DFT results

We ran DFT (PBE) on GaInAg₂Te₄ (Aem2) and found that its formation energy is -0.3 eV/atom. When AlTi₃HfN₃ (P-3m1) is calculated with DFT (PBEsol) (remark: doubtful: it includes the strain energy of another functional's geometry), the formation energy is -1.6 eV/atom. When a sheet of MoSe2 is calculated with PET-MAD-S 1.6 (machine-learned potential), the formation energy is -0.7 eV/atom. We ran r2SCAN meta-GGA on Ga₅InAs₂N₈ (P-42m) and found that its formation energy is 0.0 eV/atom. When BaSr3F8 (C2/m) is calculated with PET-MAD-S 1.6 (machine-learned potential), the formation energy is -4.3 eV/atom. When LiBSiSe4 (I-4) is calculated with r2SCAN meta-GGA, the formation energy is -0.6 eV/atom. When Al₄CuPd (P4/mmm) is calculated with DFT (PBE), the formation energy is -0.3 eV/atom. When Cu₄AgNi (Cm) is calculated with PET-OMat-S (machine-learned potential), the formation energy is 0.1 eV/atom. We ran DFT-LDA on La2TiInO6 (R-3) (remark: doubtful: it includes the strain energy of another functional's geometry) and found that its formation energy is -3.1 eV/atom. When Ta₃SnCGe₃ (Cm) is calculated with SevenNet-0 (machine-learned potential) (remark: doubtful: it relaxed to a cell whose proportions differ from the given one's by over 8%), the formation energy is 0.0 eV/atom. When HP-clinoenstatite MgSiO₃ is calculated with LAK (remark: doubtful: it includes the strain energy of another functional's geometry), the formation energy is -3.1 eV/atom. Measurements on MgSiO3 (enstatite, Pbca) find a formation enthalpy of -1550 kJ/mol (298 K). We ran DFT (PBE) on MnCdTe₂ (Cm) (remark: doubtful: it includes the strain energy of another functional's geometry) and found that its formation energy is -0.3 eV/atom.